Crystal & Symmetry & Case & Functional & Density of states within about 0.2 eV of the Fermi energy [states/eV per atom] \\
\hline
Zn$_{4}$Sc$_{3}$Si$_{2}$ (10$\bar{1}$0) surface & P$\bar{6}$2m & 22.2 Å thick & r²SCAN+D3(BJ)-ATM & 0.338 \\